DFT results

formula, system, method, remark, binary-collision lower limit on the He ion energy needed for the threshold recoil [eV], binary-collision lower limit on the Ne ion energy needed for the threshold recoil [eV], binary-collision lower limit on the Ar ion energy needed for the threshold recoil [eV], binary-collision lower limit on the Kr ion energy needed for the threshold recoil [eV], binary-collision lower limit on the Xe ion energy needed for the threshold recoil [eV], critical electron-beam energy for recoil ejection [keV]
O-modified monolayer MoS2 (5.7 O/nm²), "recoil ejection of S from the surface, kick along the outward normal to the S atom, which has 2 S-Mo and 1 S-S bonds to the surface and lies 4.55 Å below the highest atom, 1.40 nm² cell at 0 K", r²SCAN molecular dynamics, "not checked against measurements; it passes close to another atom; from the kinematics of one elastic head-on hit from behind, so not a sputtering threshold", 16.8, 6.99, 6.70, 8.27, 10.5, 89.0
bare (100) face of Pt, "recoil ejection of Pt from the surface, outermost Pt pushed directly away from the surface along its normal, 8 Pt-Pt bonds holding it, 1.23 nm² cell at 0 K", r²SCAN molecular dynamics, "this method missed its lab check on differences between elements' cohesive energies; from the kinematics of one elastic head-on hit from behind, so not a sputtering threshold", 90.2, 20.9, 12.6, 8.45, 7.39, 441
bare (10-10) face of Ru, "recoil ejection of Ru from the surface, momentum imparted at polar angle 25° from the outward normal, azimuth random among open directions, to the outermost Ru (8 Ru–Ru bonds to the surface), cell area 0.92 nm², T = 0 K", r²SCAN molecular dynamics, "this method missed its lab check on differences between elements' cohesive energies; r2SCAN probably overstates the slab's magnetism; a weaker kick sends it skimming sideways, and might free it in the end; from the kinematics of one elastic head-on hit from behind, so not a sputtering threshold", 73.5, 19.4, 13.3, 10.9, 11.0, 365